aqueous cleavage of the Ga-O bond of Ga(OH)2(H2O)-OSn(OH)3 (a cluster model of an oxide of In, Ga, Zn or Sn, such as IGZO or ITO) by OH⁻, 3 further explicit waters, etchant at 1 mol/L, hydrolysis
functional: PBE0-D3(BJ)/SMD//B3LYP-D4
remark: this method missed its lab check; the metal has fewer neighbors than in many solids, so may react far more easily than its film; the metal may hold too few waters; ωB97M-V's barriers on metals are below measured ones; forms with a further bridge, which can be much lower, were left out
Gibbs energy barrier at 25 °C (largest rise from the reactants or any minimum reached first): 25.2 kJ/mol
log10 of the Eyring rate per bond in s⁻¹ (25 °C, 1 mol/L of etchant): 8.4

one substitutional nitrogen atom on the titanium sublattice 0.6 Å beneath the Si/Ti-terminated (131) facet of TiSi2 in the C54 structure, axes a < b < c, N relaxes off the site
functional: rev-vdW-DF2
remark: this method missed its lab check on pure metals; metastable, as the impurity lies lower away from the site
substitution energy (N taken from gaseous NH3 minus 3/2 H2, Ti returned to solid Ti): 2.61 eV
segregation energy (from the like site 4.6 Å deep, negative if this site is favored): -1.61 eV

P at the Σ7 (321)[-111] symmetric tilt grain boundary in bcc Mo, substituting for Mo, 1.08 solute atoms per nm²
functional: r2SCAN
shortest P-Mo distance: 2.43 Å
Bader charge of the P solute: -1.12 e
expansion normal to the boundary, relative to the clean one: -0.09 Å

Si [Fd-3m], As on Si's site at the extrinsic stacking fault on (111), charge +1, relative to its site in the bulk
functional: HSE06 on r2SCAN geometries (VASP)
remark: not checked against measurements
site energy (1.2 Å from the fault's middle, in cubic stacking): 0.018 eV
site energy (2.0 Å from the fault's middle, in hexagonal stacking): -0.016 eV